DFT results

| crystal | space group | method | electron λ<sub>mfp</sub> (300 K, r2SCAN) [nm] |
|---|---|---|---|
| Mg<sub>3</sub>PbRh<sub>3</sub> | R-3m | phonons alone in r²SCAN, at 300 K | 36.6 |
| CdIn<sub>2</sub>Pt<sub>3</sub> | P6/mmm | phonons alone in r²SCAN, at 300 K | 15.0 |
| CdK<sub>5</sub>P | P-6m2 | phonons alone in r²SCAN, at 300 K | 33.0 |
| Al<sub>7</sub>Li | P4/mmm | phonons alone in r²SCAN, at 300 K | 17.2 |
| Ca<sub>2</sub>N | R-3m | phonons alone in r²SCAN, at 300 K | 34.1 |
| B19 IrW | Pmma | phonons alone in r²SCAN, at 300 K | 7.8 |
| ThIr2Be2 | I4/mmm | phonons alone in r²SCAN, at 300 K | 10.9 |
| Au<sub>2</sub>K | Fd-3m | phonons alone in r²SCAN, at 300 K | 8.0 |
| CaCo<sub>2</sub>Si<sub>2</sub> | I4/mmm | phonons alone in r²SCAN, at 300 K | 14.6 |
| Cu<sub>2</sub>LaLi<sub>2</sub>Si<sub>2</sub> | R-3m | phonons alone in r²SCAN, at 300 K | 11.7 |
| H<sub>3</sub>IrSc | Cmcm | phonons alone in r²SCAN, at 300 K | 19.5 |
| H<sub>2</sub>InSc<sub>2</sub> | I4/mmm | phonons alone in r²SCAN, at 300 K | 9.7 |
| NbO<sub>3</sub>Ra | Pm-3m | phonons alone in r²SCAN, at 300 K | 13.7 |
| Au<sub>3</sub>Cd | I4/mmm | phonons alone in r²SCAN, at 300 K | 16.1 |
| PPt<sub>5</sub>Zn | P4/mmm | phonons alone in r²SCAN, at 300 K | 9.7 |
| BLi<sub>2</sub>Pt<sub>2</sub> | Pbam | phonons alone in r²SCAN, at 300 K | 17.0 |
| AlBe<sub>3</sub>Pd<sub>2</sub>Rh<sub>2</sub> | P4/mmm | phonons alone in r²SCAN, at 300 K | 37.5 |
| BNNb<sub>3</sub> | Cmcm | phonons alone in r²SCAN, at 300 K | 5.4 |
| ScMgRhPt | P42/mmc | phonons alone in r²SCAN, at 300 K | 24.7 |
| AcGe<sub>2</sub>PdSi | I4mm | phonons alone in r²SCAN, at 300 K | 12.2 |
| As<sub>3</sub>SiY<sub>4</sub> | Pm-3m | phonons alone in r²SCAN, at 300 K | 12.9 |
| Cd<sub>2</sub>SnYb | P4/mmm | phonons alone in r²SCAN, at 300 K | 9.8 |
| Cu<sub>2</sub>InY | P6<sub>3</sub>/mmc | phonons alone in r²SCAN, at 300 K | 5.5 |
| BNi<sub>2</sub> | Fm-3m | phonons alone in r²SCAN, at 300 K | 16.9 |
| ordered LiMg<sub>0.5</sub>Zn<sub>0.5</sub> | F-43m | phonons alone in r²SCAN, at 300 K | 11.3 |
| Ca2Pd2Al | Immm | phonons alone in r²SCAN, at 300 K | 14.3 |
| H<sub>3</sub>LiPt | Pm-3m | phonons alone in r²SCAN, at 300 K | 33.4 |
| LiHfRh2 | Fm-3m | phonons alone in r²SCAN, at 300 K | 15.4 |
| LiPt2Cu2 | R-3m | phonons alone in r²SCAN, at 300 K | 22.8 |
| IrRh<sub>2</sub>Sc<sub>3</sub> | P-3m1 | phonons alone in r²SCAN, at 300 K | 49.2 |
| AgMgPd | P4mm | phonons alone in r²SCAN, at 300 K | 31.1 |
| BBe<sub>3</sub>Si<sub>2</sub>Zr<sub>3</sub> | P-62m | phonons alone in r²SCAN, at 300 K | 14.5 |